Computed values

- NiFe (R-3m): PET-OMat-S (machine-learned potential) enthalpy of formation 0.02 eV atom⁻¹
- Sr4RuIrO8 (C2/m), -1% biaxial strain in the (010) plane: PBEsol a 13.08 Å, b-axis lattice constant 3.912 Å, c-axis lattice parameter 7.670 Å, density ρ 6.832 g/cm³, average nearest-neighbor distance 2.089 Å, shortest Ru–X distance (X in the first shell) 1.907 Å
- TiMn2NbO8 (Cmmm), on the lattice of TiV2NbO8: r²SCAN computed band gap 0.00 eV
- In2GaS3 (Immm): r²SCAN density ρ 5.137 g/cm³, average nearest-neighbor distance 2.714 Å, a 3.852 Å, b-axis lattice constant 5.663 Å, c-axis lattice parameter 11.72 Å, mean bond length between the S site and its 6 nearest neighbours 2.774 Å
- CsAgCl2 (P-3m1): rSCAN computed band gap 3.08 eV [observed: CsAgCl2 (Cmcm): optical gap 4.38 eV (powder, indirect, microcrystals grown with NaCl additive (Na/Ag = 0.5), Tauc plot)]
- tetragonal barium dioxide (I4/mmm), -1.5% uniaxial strain along [110]: r²SCAN harmonic average of the effective mass of holes over crystal directions 2.882 m0, strain energy 1.669 meV atom⁻¹, uniaxial tensile stress (negative in compression) -2.203 GPa
- TaVN2 (P-6m2), at 12 GPa: r²SCAN D(E) averaged from about 0.2 eV below to about 0.2 eV above E_F 0.059 states/eV per atom
- ordered Ge0.25Si0.75C (P3m1): PET-OMat-S+D3(BJ) (machine-learned potential) C44 149.2 GPa